Computed values

At the WC level, TaFe6Al (P4/mmm) shows a net magnetic moment μ of 1.40 Bohr magnetons per atom. At the PBEsol+DMFT level, Nb2SiC (P6_3/mmc) shows a largest paramagnetic-state d-shell local moment at long times of 0.000 μB, an instantaneous d-shell moment (maximum over sites) of 1.686 μB and a m*/m_band of 1.058. At the DFT-PBEsol level, Zn2SiO4 phase II shows a formation energy per atom of -2.04 eV atom⁻¹. As measured, Zn2SiO4 (R-3) has a formation enthalpy of -1636.7 kJ/mol (298 K). At the TPSSh level, Ba3P2O2Te6 (P-3m1) shows a calculated E_g^dir of 0.388 eV. According to DFT-PBEsol, RuIrNi4Si6 (Pmm2) has a V/N of 12.0 Å^3/atom. At the DFT-PBEsol level, Rb2MgCdF6 (Fm-3m) (+2% biaxial strain in the (001) plane, other dimensions held) shows a strain-induced change in total energy of 5.535 meV per atom and a mean biaxial stress (tension positive) of 2.831 GPa. According to DFT-PBEsol, FeCo4Pt (P6/mmm) has a N(E) within ~0.2 eV of E_F of 0.800 states/eV per atom, a spin polarisation of the electronic states near the Fermi level of -66.01 %, a Hill-averaged shear modulus G_H of 90.14 GPa, a polycrystalline Young's modulus (Hill) of 239.6 GPa, an elastic constant C11 of 413.5 GPa and an elastic constant C12 of 168.9 GPa. According to DFT-PBEsol, Y5NiSe4 (I4/m) (+0.8% biaxial strain in the (001) plane) has a N(E) within ~0.2 eV of E_F of 0.680 states/eV per atom, a strain-induced change in total energy of 1.782 meV per atom and a mean biaxial stress (tension positive) of 1.477 GPa. At the r2SCAN+rVV10 level, CaPbTl2Se2Br2 (R3m) shows a formation energy per atom of -1.26 eV atom⁻¹. According to DFT-HSE06, Rb4CdAs2 (R-3m) (on the lattice of K4CdAs2) has an elastic constant C13 of 12.84 GPa, an elastic constant C33 of 44.17 GPa, an elastic constant C44 of 4.76 GPa, a Poisson's ratio (Hill) of 0.345, a polycrystalline longitudinal elastic wave velocity v_l of 2.948 km/s and an isotropic aggregate V_S of 1.434 km/s. According to mBJ, Sr3As2O8 (R-3m) has a m_e* of 0.50 mₑ. According to SCAN, PbLa2Se3 (P-3m1) has a calculated VBM–CBM gap of 0.00 eV.